At the DFT-r2SCAN level, ThAlSi₂ (space group P3̄m1, #164) shows a product of bulk resistivity and electron mean free path of 18.9 10⁻¹⁶ Ω m², a resistivity times electron mean free path along the axis where the product is smallest of 14.5 10⁻¹⁶ Ω m², a ρ × λ (worst-case axis) of 48.7 10⁻¹⁶ Ω m² and a signed spin polarisation of the current (majority +, minority −) of 0.00 %. According to DFT-r2SCAN, TiTa₄ (space group C2/m, #12) has a product of bulk resistivity and electron mean free path of 6.0 10⁻¹⁶ Ω m², a resistivity times electron mean free path along the axis where the product is smallest of 5.4 10⁻¹⁶ Ω m², a ρ × λ (worst-case axis) of 6.5 10⁻¹⁶ Ω m² and a signed spin polarisation of the current (majority +, minority −) of 0.00 %.